[MACE-MPA-0 (machine-learned potential)] HgAg2GeTe4 (I-4, No. 82), biaxially strained by +1.5% in the (001) plane, cell otherwise fixed: E_strained − E_unstrained = 3.328 meV per atom, avg. in-plane stress (+ = tension) = 1.024 GPa
[r2SCAN] MgSiO3 (Ibam), +2.25% shear strain between [001] and [010]: E_strained − E_unstrained = 1.090 meV per atom, shear stress = 1.115 GPa
[vdW-DF-C09] magnesium molybdenum nitride (MgMoN2) (P6_3/mmc, No. 194), -1% [0001] uniaxial strain: E_strained − E_unstrained = 1.488 meV per atom, σ_uniaxial (tensile > 0) = -4.958 GPa
[PBEsol] aluminum selenide (Al2Se5) (I4/m, No. 87), biaxially strained by +1% in the (001) plane, cell otherwise fixed: E_strained − E_unstrained = 0.613 meV per atom, avg. in-plane stress (+ = tension) = 0.487 GPa
[PBEsol] beta-Mg2Si, under biaxial strain of +1% in the (110) plane: E_strained − E_unstrained = 1.697 meV per atom, avg. in-plane stress (+ = tension) = 1.271 GPa
[GFN1-xTB (tight binding)] indium gallium aluminum phosphide (InGaAlP3) (P3m1, No. 156), biaxially strained by +1.5% in the (0001) plane, cell otherwise fixed: E_strained − E_unstrained = 5.002 meV per atom, avg. in-plane stress (+ = tension) = 2.257 GPa
[SCAN+rVV10] Ga2At3 (I4_1/amd, No. 141), under biaxial strain of -1.5% in the (110) plane: E_strained − E_unstrained = 1.281 meV per atom, avg. in-plane stress (+ = tension) = -0.492 GPa
[PET-MAD-S 1.6 (machine-learned potential)] rutile MgF2 (P4_2/mnm, No. 136), under +1.5% shear between [001] and [110]: E_strained − E_unstrained = 0.453 meV per atom, shear stress = 0.895 GPa
[SevenNet-l3i5 (machine-learned potential)] zinc-blende BeSe (F-43m), -1.2% biaxial strain in the (111) plane: E_strained − E_unstrained = 2.727 meV per atom, avg. in-plane stress (+ = tension) = -2.116 GPa
[HSE12] Mo2Ti3Si2C7 (R3m, No. 160), under biaxial strain of -1.5% in the (0001) plane: E_strained − E_unstrained = 6.999 meV per atom, avg. in-plane stress (+ = tension) = -6.475 GPa
[PBEsol] barium gold oxide (BaAu2O4) (I4_1/a, No. 88), +2.4% uniaxial deformation along [001], cell otherwise fixed: E_strained − E_unstrained = 6.106 meV per atom, σ_uniaxial (tensile > 0) = 5.299 GPa
[WC] ScSbO4 (Cmmm, No. 65), under biaxial strain of -1% in the (010) plane: E_strained − E_unstrained = 4.493 meV per atom, avg. in-plane stress (+ = tension) = -5.932 GPa
[r2SCAN] gallium aluminum arsenide (GaAlAs2) (P3m1, No. 156), under biaxial strain of +1% in the (0001) plane: E_strained − E_unstrained = 2.370 meV per atom, avg. in-plane stress (+ = tension) = 1.693 GPa
[r2SCAN] Ba2BiSbO6 (C2/m), +2% uniaxial strain along [100]: E_strained − E_unstrained = 3.220 meV per atom, σ_uniaxial (tensile > 0) = 3.237 GPa
[rigid-ion Morse (force field)] strontium calcium oxide (Sr2CaO3) (P-3m1, No. 164), biaxially strained by +1% in the (0001) plane, cell otherwise fixed: E_strained − E_unstrained = 1.900 meV per atom, avg. in-plane stress (+ = tension) = 1.880 GPa
[SevenNet-l3i5+D3(BJ) (machine-learned potential)] sodium lutetium ruthenium hydride (NaLuRuH6) (F-43m, No. 216), under +4.5% shear between [110] and [001]: E_strained − E_unstrained = 1.511 meV per atom, shear stress = 1.219 GPa